DFT results

Ga2AlP2As in P3m1, No. 156, neutral Al_{Ga} (next to 3 As and 1 P), 24-atom host supercell, chemical potentials taken from the elemental phases / PBE+D3 (remark: doubtful: it includes the strain energy of another functional's geometry) / formation enthalpy -0.29 eV
SnCuO2 in P4mm, No. 99 / LDA+U / DOS within ~0.2 eV of EF 0.477 states/eV per atom / average electron speed at the Fermi level 3.146 10⁵ m/s
NbMoSe3Te in P3m1, No. 156, neutral Mo_{i}, 24 atoms/cell / LAK (remark: doubtful: the average over energy may be far from the value at the Fermi level itself, and can even change the other way) / DOS within ~0.4 eV of EF 0.437 states/eV per atom
barium tin tetrafluoride (BaSnF4) in P4/nmm, No. 129, 2D sheet, number of layers: 2 / PBEsol+D3(BJ) / calculated band gap Eg 3.34 eV
TiTaAl4 in Amm2, No. 38, (0 1 0)-oriented surface, 5.9 Å thick film / PBEsol (remark: doubtful: it includes the strain energy of another functional's geometry) / surface energy 1.98 J/m^2
copper iron tin sulphide (Cu2FeSnS4) in Fmm2, No. 42, Al_{Sn}, 1 in every 4 substituted / r²SCAN (remark: doubtful) / total magnetic moment per cell 0.183 Bohr magnetons / maximum atom-resolved spin moment 3.231 Bohr magnetons
Y3TlZnAs3P in R3m / PET-OMat-S (machine-learned potential) / volume per atom 32.3 Å³ per atom
columbium carbide (NbC) in P6_3/mmc, No. 194 / PBE / length of lattice vector a 3.705 Å / c-axis lattice parameter 4.424 Å / ρ 6.624 g/cc / average nearest-neighbor distance 2.139 Å / minimum distance between any two atoms 2.139 Å [experiment: NbC (Fm-3m): density = 7900 kg/m³]
chromium(III) oxide chloride (CrOCl) in Pmmn, No. 59, 2D sheet, 1L nanosheet / rev-vdW-DF2 / IP 5.82 eV
In2Al3P4As in R3m, No. 160, (11-20)-oriented surface, 8.0 Å thick film / LDA (remark: doubtful: it includes the strain energy of another functional's geometry) / surface energy 0.91 J/m^2
Ni3Al4 in C2/m / EAM (force field) / volume per atom 13.9 Å³ per atom
NaCl-type scandium monoselenide, (0 0 1)-oriented surface, 21.6 Å thick film / PBEsol / surface energy 0.44 J/m^2
RuNi in R-3m, No. 166, (11-20)-oriented surface, 6.6 Å thick film / PET-OMat-S (machine-learned potential) / surface energy 2.45 J/m^2
InAl2P2As in P3m1, Te substituting for As, 1 in 9 / PBEsol / length of lattice vector a 4.028 Å / c-axis lattice parameter 9.843 Å / average of the 4 shortest interatomic distances from the doping site 2.736 Å / relative change in volume per atom 1.003 %
CSi3 in R3m, No. 160, (11-20)-oriented surface, 6.8 Å thick film / PBE+D3 / workfunction 4.75 eV
Rb2MnS2 in Ibam, No. 72, neutral V_{S}, 30-atom host supercell, chemical potentials taken from the elemental phases / PBE (remark: not the ground state) / formation enthalpy 4.01 eV